HSE06 on r2SCAN+rVV10 geometries predicts that Y-doped layered hexagonal Al0.67Sc0.33N (16.7% of cation sites, layers held flat) (clamped to the wurtzite phase's (0001) plane at 0% biaxial strain, one quasi-random Al24Sc16Y8N48 cell) (remark: not checked against measurements) has a valence band maximum relative to that of the wurtzite film, aligned at the anions of 1.15 eV and a CBM relative to the wurtzite film's CBM (anion-aligned) of -0.78 eV.
r2SCAN+rVV10 gives wurtzite ZnO with Cd on 25% of the cation sites ((0001) film at +2% biaxial strain, one quasi-random Zn36Cd12O48 cell, uniform polarization reversal through the layered hexagonal structure) a mean anion displacement relative to the cations of 1.077 Å and an effective charge per anion over the polarisation reversal path of -2.06 e.